DFT results

When GeF2 [P42/mnm] is calculated with PET-OMat-S (machine-learned potential) (remark: doubtful: it includes the strain energy of another functional's geometry), the energy per atom referenced to the P212121 structure is 126.0 meV atom⁻¹.